Calculated properties

r2SCAN gives Na3 Np2 S6 U1 [#12] a ⟨V_Bader⟩(Na) of 9.5 Å³, a ⟨V_Bader⟩(U) of 21.3 Å³, a ⟨V_Bader⟩(Np) of 21.1 Å³ and a ⟨V_Bader⟩(S) of 32.8 Å³.
r2SCAN gives Au4 Ge1 La2 Si3 [#115] a shortest Au–Si bond length of 2.46 Å, a shortest Au–Ge bond length of 2.58 Å and a shortest La–Si bond length of 3.37 Å.